First-principles data

Task: estimate the r²SCAN result for ordered AuIn0.5Ga0.5 (space group P21/m, #11).
Answer: resistivity times mean free path along worst axis 15.3 ×10⁻¹⁶ Ω m²

Task: estimate the r²SCAN result for Sr2Pt3GeSi4 (space group P-4m2, #115).
Answer: resistivity times mean free path along worst axis 50.5 ×10⁻¹⁶ Ω m²